{"compound": "second intermediate in the aqueous cleavage of the Zr-O bond of Zr(OH)3-OZr(OH)3 (a cluster model of ZrO2) by acetic acid", "system": "3 further explicit waters, etchant at 1 mol/L, a path on which the metal first binds the new group; at this point: with the bond whole and a new group other than water on the metal", "method": "B3LYP-D4/C-PCM", "Zr–O_LG distance (LG: leaving group) [Å]": 2.461}